Crystal & Space group & System & Method & Remark & Result \\
\hline
amorphous SiO2 with 4.1 OH per nm² & - & reaction O-H* + MoOCl4 → O-MoOCl3* + HCl at a full inhibitor layer of (dimethylamino)trimethylsilane (bound by SiMe3(NMe2) + H* → SiC3H9* + C2H7N; 2.8 per nm²), 1.45 nm² cell, gas at 10 Pa & transition-state theory on rev-vdW-DF2//r2SCAN+rVV10 & not checked against measurements; one patch of a glass that a learned potential made; the slab has a lower form; with estimated vibrations & log₁₀ of the net reaction rate per surface site (s⁻¹) at 250 °C, side reactions ignored -19.3; log₁₀ of the net reaction rate per surface site (s⁻¹) at 400 °C, side reactions ignored -15.2; log₁₀ of the net reaction rate per surface site (s⁻¹) at 550 °C, side reactions ignored -12.6 \\
LiRhIn2 & Fm-3m & - & PBEsol + Boltzmann transport & the same calculation in r2SCAN missed its lab check & intrinsic (phonon-limited) resistivity ρ at 295 K 8.28 uOhm cm; intrinsic (phonon-limited) resistivity ρ at 373 K 10.6 uOhm cm; intrinsic (phonon-limited) resistivity ρ at 673 K 19.4 uOhm cm \\
fluorine-on-oxygen substitutional defect in InGaZnO₄ (amorphous, low density, 4.75 g/cm³) & - & - & HISS & a learned potential made the glass; not checked against measurements; the sites that gave a value needn't be typical & standard deviation over sites of the reaction energy for filling the O vacancy from ½F₂ (charge +2 when empty, +1 when filled, Fermi level at the CBM) 0.53 eV \\
amorphous multicomponent oxide with In, Ga and Zn cations in a mole ratio of 5:1:3 & - & O atom (bonded to 2 In and 2 Zn; 2.59 Å from the defect) at interstitial H (charge -1; as H on metal; nearest metals In at 1.8 Å, In at 2.1 Å, Zn at 2.3 Å, In at 3.2 Å and In at 3.3 Å) & HSE06 on r2SCAN geometries & such values missed their lab check; a learned potential made the glass; usually not the lowest form at this charge; includes a lasting rearrangement of the glass; the sign means little, as η is near 1 & ¹⁷O QCC (C_Q) -1.43 MHz \\